* Pca2₁ HfO₂ with Sc on 3.12% and P on 3.12% of the cation sites, stress-free, one quasi-random Hf30ScPO64 cell, single domain, axis 1 the long one and 3 along the polarization as counted from fluorite: LDA (remark: not checked against measurements) d33 -2.0 pm/V, d31 -2.2 pm/V, d32 -2.1 pm/V, d15 -1.7 pm/V, d24 7.8 pm/V, d33,f of a substrate-clamped film along the c axis -3.48 pm/V
* amorphous 3:1:1 indium-gallium-zinc oxide, In atom (with a share of the trapped electrons; neighbours O at 2.14, 2.18, 2.22 and 2.23 Å; nearest metal Ga at 2.60 Å; 2.26 Å from the defect) at an O vacancy holding one H (charge -1; as H on metal; the missing O was bonded to 3 In and 1 Zn; nearest metals In at 2.0 Å, Zn at 2.2 Å, In at 2.3 Å, In at 2.3 Å and Ga at 3.0 Å): HSE06 on r2SCAN geometries (remark: such values missed their lab check, which had only other elements; a learned potential made the glass; it may ionize in a larger cell; metals trap two of the electrons, and in HSE06 such forms are almost never as stable as charge +1; includes a lasting rearrangement of the glass) ¹¹⁵In C_Q -268 MHz, asymmetry ηQ of the quadrupole coupling tensor 0.11
* amorphous In-Ga-Zn oxide (In:Ga:Zn = 1:3:2), Zn atom (bonded to 4 O at 1.93 to 2.00 Å), defect-free, quenched sample 6: r2SCAN with semicore states (remark: such values missed their lab check; a learned potential made the glass) ⁶⁷Zn NQCC (C_Q) 21.8 MHz
* atomic I adsorbed on Si-terminated NiSi2(111) precovered with 7.8 CO per nm², 1.15 nm² cell: rev-vdW-DF2 (remark: an adsorbed state may be short-lived; the layer has a lower arrangement that the search missed; the layer is metastable) minimum adsorbate–surface I–Si distance 2.53 Å